pristine ruthenium (0001) substrate, N atom (in C8H24N4Ta; bonded to 2 C and Ta; N-C 1.44 Å, N-Ta 2.07 Å) of reacted Ta(NMe2)5 (split into C8H24N4Ta (on Ru) and C2H6N (on Ru)), coverage = 0.99/nm2 by r2SCAN on r2SCAN+rVV10 geometries (remark: other products may be lower) => Bader charge of N (ground state) -1.25 e
amorphous SiO2 with 4.1 OH groups/nm², N atom (in C12H34N4Zr; bonded to H, 2 C and Zr) of reacted Zr(NEtMe)4 (turned into C12H34N4Zr (with H2 from the slab, on O)), coverage = 0.69/nm2 by r2SCAN on r2SCAN+rVV10 geometries (remark: one small patch, and a learned potential made the glass; the surface is metastable, as it has a lower form; other products may be lower) => Bader charge of N (ground state) -1.17 e, Bader charge of N (with the core hole, counting its charge) -1.16 e, adsorbate's gain of Bader electrons with the core hole (which overstates the charge transfer) 0.06
a-Si3N4 with 4.3 NH2/nm² and 4.3 NH/nm², surface N atom (bonded to 2 H and Si, and to C of the adsorbate; 1.1 Å below the adsorbate-free surface's top heavy atom) beside reacted benzaldehyde (inserted into a surface Si-N bond), coverage = 0.86/nm2 by r2SCAN on r2SCAN+rVV10 geometries (remark: one small patch, and a learned potential made the glass; the surface is metastable, as it has a lower form; other products may be lower) => Bader charge of N (ground state) -1.27 e, Bader charge of N (with the core hole, counting its charge) -1.26 e
amorphous Al2O3 film with TaN(001) top and bottom electrodes and 4.8 × 10¹⁴ cm⁻² of extra oxygen, N atom (bonded to 1 Al at 1.83 Å and 4 Ta at 2.13 to 2.16 Å; bonded to the added Al; 1.5 Å into the electrode from the electrode's outer plane) at Al on Ta's site (0.3 Å outside the electrode's outer plane) in a stack by r²SCAN (remark: one small model of the interface; the stack has a lower, rebuilt form) => Bader charge of N (ground state) -1.82 e
(NH2 + H)/AlN(10-10) (one Al-NH2 bond per top Al, one N-H bond per top N), surface N atom (bonded to H and 3 Al; donating an H bond to N; 1.8 Å below the surface's top heavy atom; one of 6 alike) by r2SCAN on r2SCAN+rVV10 geometries => Bader charge of N (ground state) -2.06 e, Bader charge of N (with the core hole, counting its charge) -1.62 e
amorphous Al2O3 with 7.2 OH per nm², N atom (bonded to H, N and C; donating an H bond to O) of intact adsorbed benzotriazole, coverage 0.90 per nm² by r2SCAN on r2SCAN+rVV10 geometries (remark: one small patch, and a learned potential made the glass; the surface is metastable, as it has a lower form) => Bader charge of N (ground state) -0.85 e, Bader charge of N (with the core hole, counting its charge) -0.92 e, adsorbate's gain of Bader electrons with the core hole (which overstates the charge transfer) 0.15
bare Mo(110), N atom (bonded to 2 C and Zr, and to Mo of the surface; one of 3 alike) of intact adsorbed Zr(NMe2)4, coverage 0.89 per nm² by r2SCAN on r2SCAN+rVV10 geometries => Bader charge of N (ground state) -1.29 e, Bader charge of N (with the core hole, counting its charge) -1.23 e, adsorbate's gain of Bader electrons with the core hole (which overstates the charge transfer) 0.62, range of the initial-state N 1s shifts over the like atoms (highest less lowest) 0.17 eV
silicon (100) surface (2×1) whose dimers each carry one hydrogen atom and one NH2 group, with all the groups on the same side of the row, surface N atom (bonded to 2 H and Si, and to B of the adsorbate; donating an H bond to N; 0.1 Å above the adsorbate-free surface's top heavy atom) beside intact adsorbed BCl3, coverage = 0.85/nm2 by r2SCAN on r2SCAN+rVV10 geometries => Bader charge of N (ground state) -1.70 e, Bader charge of N (with the core hole, counting its charge) -1.55 e
(111) surface of TiN with a full oxygen overlayer where the next nitrogen layer would lie and hydrogen on every third oxygen atom, N atom (in C6H18HfN3; bonded to 2 C and Hf; one of 3 alike) of the adsorbed product of the step O-H* + Hf(NMe2)4 → O-Hf(NMe2)3* + HNMe2, coverage = 1.08/nm2 by r2SCAN on r2SCAN+rVV10 geometries (remark: an idealized termination; the product may have lower forms) => Bader charge of N (ground state) -1.28 e
bare MgO(100), N atom (bonded to 2 H and C, and to Mg of the surface) of intact adsorbed aniline, coverage 0.71 per nm² by r2SCAN on r2SCAN+rVV10 geometries => Bader charge of N (ground state) -1.31 e, Bader charge of N (with the core hole, counting its charge) -1.30 e, adsorbate's gain of Bader electrons with the core hole (which overstates the charge transfer) 0.11
hydroxylated m-ZrO2(-111) slab with 4.5 bridge-bonded OH per nm² of surface, N atom (in C6H6N; bonded to H and C, and to Zr of the surface) of the adsorbed product of the step OH* + aniline → NHPh* + H2O, coverage = 0.75/nm2 by r2SCAN on r2SCAN+rVV10 geometries (remark: the product may have lower forms) => Bader charge of N (ground state) -1.38 e, Bader charge of N (with the core hole, counting its charge) -1.29 e, adsorbate's gain of Bader electrons with the core hole (which overstates the charge transfer) 0.26
GaN, Sb_{N} center, charge 0, atom: N with 4 Ga at 1.96 to 1.97 Å, 5.1 Å from the defect by r²SCAN => Bader charge of N (ground state) -1.63 e, change in the Bader charge of N (from the perfect crystal) -0.02 e
GaAs, As_{Ga}-N_{As}, charge 0, atom: N with 3 Ga at 1.92 to 1.93 Å, part of the defect by r²SCAN => Bader charge of N (ground state) -1.34 e
bare (010) surface of NiSi (space group Pnma, b < a and b < c), N atom (bonded to 3 H, and to Si of the surface) of intact adsorbed NH3, coverage = 0.89/nm2 by r2SCAN on r2SCAN+rVV10 geometries (remark: the thin slab distorts; the surface is metastable, as it has a lower form) => Bader charge of N (ground state) -1.47 e, Bader charge of N (with the core hole, counting its charge) -1.50 e, adsorbate's gain of Bader electrons with the core hole (which overstates the charge transfer) 0.49
monoclinic HfO2(-111) fluorinated to 18.3 F atoms/nm², N atom (bonded to 2 H and C, and to Hf of the surface; donating 2 H bonds to F) of intact adsorbed aniline, coverage = 0.76/nm2 by r2SCAN on r2SCAN+rVV10 geometries (remark: the surface is metastable, as it has a lower form; a bond of the surface opens) => Bader charge of N (ground state) -1.34 e, Bader charge of N (with the core hole, counting its charge) -1.31 e, adsorbate's gain of Bader electrons with the core hole (which overstates the charge transfer) 0.18
additional N atom in a-Ta4N5, most stable site in one supercell, with Ta atoms at 1.98, 1.99, 2.05 and 2.07 Å by r²SCAN (remark: a learned potential made the glass) => Bader charge of N -1.60 e, rough partial volume of N 7.8 Å³, largest displacement of a host atom (one of N) 0.22 Å